Computed values

compound & symmetry & case & method & remark & ΔE$_{sub}$ [eV] \\
\hline
Bi$_2$YO$_4$Br & P4/mmm, #123 & sulfur atom occupying a bromine lattice site, substitution level 1/4 & DFT-PBE & doubtful: it includes the strain energy of another functional's geometry & 2.6 \\
Cd2Hg4S3Te3 & P3m1 & Se substituting for S (next to 3 Cd and 1 Hg), 1 in 9 & MACE-MPA-0 (machine-learned potential) & - & -0.2 \\